Simulation summary

Within HSE06 hybrid DFT, a sheet of PdPtCl4 is found to have a computed electronic band gap of 2.8 eV.

Within DFT (PBE), Cd3HgZnTe5 (cadmium mercury zinc telluride) (R3m) is found to have a minimum optical phonon frequency ω_min at the Γ point (imaginary modes negative) of 18.21 1/cm.